{"formula": "CF₅NS₂", "sg": "P1̄", "xc": "rVV10", "lowest zone-center optical phonon frequency (negative if imaginary) [cm^-1]": 35.22}
{"formula": "Al₄In₂P₃Sb₃", "sg": "P3m1", "case": "-1% biaxial strain in the (11-20) plane", "xc": "MACE-MPA-0 (machine-learned potential)", "lowest zone-center optical phonon frequency (negative if imaginary) [cm^-1]": 25.63}
{"formula": "Ga₇N₂P₂As₃", "sg": "R3m", "case": "+1.5% biaxial strain in the (0001) plane", "xc": "PET-OMat-S (machine-learned potential)", "lowest zone-center optical phonon frequency (negative if imaginary) [cm^-1]": 36.52}
{"formula": "TaTi₂S₅Se", "sg": "P3m1", "case": "at 1.5 GPa", "xc": "r2SCAN+D3(BJ)", "lowest zone-center optical phonon frequency (negative if imaginary) [cm^-1]": 32.54}
{"formula": "NbRh3", "sg": "Pm-3m", "case": "-3% biaxial strain in the (111) plane, other dimensions held", "xc": "GGA-PBEsol", "lowest zone-center optical phonon frequency (negative if imaginary) [cm^-1]": 166.3}
{"formula": "Nb₄B₂SnTe", "sg": "P6̄m2", "case": "-1.2% uniaxial strain along [11-20]", "xc": "r²SCAN", "lowest zone-center optical phonon frequency (negative if imaginary) [cm^-1]": 87.55}
{"formula": "Sr₂TeBr₂", "sg": "R3̄m", "case": "+0.75% uniaxial strain along [0001]", "xc": "HSE06+D3", "lowest zone-center optical phonon frequency (negative if imaginary) [cm^-1]": 52.77}
{"formula": "isoferroplatinum (Pt₃Fe)", "case": "+1.5% uniaxial strain along [110]", "xc": "r²SCAN", "remark": "not the ground state", "lowest zone-center optical phonon frequency (negative if imaginary) [cm^-1]": 96.64}
{"formula": "Mg2Zn2TeS3", "sg": "Cm", "xc": "r²SCAN", "lowest zone-center optical phonon frequency (negative if imaginary) [cm^-1]": 54.76}
{"formula": "In₂Ag₂Se₃Te", "sg": "C2", "xc": "PET-OMAD-S+D3(BJ) (machine-learned potential)", "lowest zone-center optical phonon frequency (negative if imaginary) [cm^-1]": 17.46}
{"formula": "Sr2Ni2Si5Ge", "sg": "Amm2", "case": "at 2 GPa", "xc": "MACE-MPA-0 (machine-learned potential)", "lowest zone-center optical phonon frequency (negative if imaginary) [cm^-1]": 103.5}
{"formula": "ferruccite (NaBF₄)", "xc": "r²SCAN", "lowest zone-center optical phonon frequency (negative if imaginary) [cm^-1]": 41.00}